K3Na2Br5 in I4/mmm by DFT-PBE => lowest zone-center optical phonon frequency (negative if imaginary) 23.97 cm⁻¹, direction-averaged optical dielectric constant 2.615
NbTiN2 in P4/mmm, tetragonal, +1% uniaxial strain along [001] by DFT-PBEsol => average volume per atom 10 Å³ per atom
Ba3Ga3Si2VO14 in P321, trigonal by DFT-PBE (remark: doubtful: it includes the strain energy of another functional's geometry) => formation energy -2.5 eV per atom
Zr2CN in C2/c, monoclinic by LDA (VWN) (remark: doubtful: it includes the strain energy of another functional's geometry) => relative energy E_rel (reference: C2/m ordering) -0.143 meV per atom
Ti3Sr2BaO9 in Cmmm, orthorhombic by DFT-PBEsol => length of lattice vector a 5.558 Å, cell length b 16.65 Å, c-axis length 3.926 Å, ρ 5.486 g cm⁻³, average nearest-neighbor distance 2.116 Å, minimum first-shell distance around Ba 2.779 Å
Bi2MnSr in I-4m2, tetragonal, +0.75% uniaxial strain along [110] by DFT-PBEsol => net magnetization 0.0 Bohr magnetons per atom
Pt2CoSi6 in P-3m1, trigonal by DFT-PBEsol => average volume per atom 15 Å³ per atom
ordered Hf0.75Zr0.25O2 in P1, triclinic, +1% biaxial strain in the (001) plane by DFT-PBEsol => length of lattice vector a 5.062 Å, cell length b 5.084 Å, c-axis length 5.181 Å, ρ 9.396 g cm⁻³, average nearest-neighbor distance 2.067 Å, minimum first-shell distance around Hf 2.034 Å
AlFe2Mo in Fm-3m, cubic by EAM (force field) (remark: without LO-TO splitting) => ω_max(Γ) 277 cm⁻¹
InPt4Gd in F-43m, cubic, +1.5% biaxial strain in the (001) plane by DFT-PBEsol => DOS within ~0.2 eV of E_F 0.570 states/eV per atom, near-E_F spin polarization -1.58 %, maximum spin magnetic moment on a single atom 6.914 Bohr magnetons, strain energy per atom 5.064 meV per atom, average in-plane normal stress (+ tensile, − compressive) 2.926 GPa
ordered AlP0.5As0.25Sb0.25 in Pmm2, orthorhombic, +1% uniaxial strain along [010] by PBE+D3 => average volume per atom 23 Å³ per atom
KYSi2O6 in I-42m by DFT-PBEsol => formation energy -2.7 eV per atom
Ga2Ge4O11 in P-1, triclinic, on the lattice of In2Ge4O11 by PBE0@PBE => theoretical E_g (direct) 4.211 eV
lithium osmate (LiOsO3) in R-3c, rhombohedral by SevenNet-l3i5 (machine-learned potential) => elastic stiffness c44 93.90 GPa
Sn7Si5 in P3m1, trigonal, -1.2% uniaxial strain along [11-20] by BLYP (remark: doubtful: the k-mesh, or the interpolation on it, may be too coarse) => DOS within ~0.4 eV of E_F 0.179 states/eV per atom
BaCoPdAs2 in I-4m2 by DFT-PBEsol (remark: not the ground state) => average volume per atom 21 Å³ per atom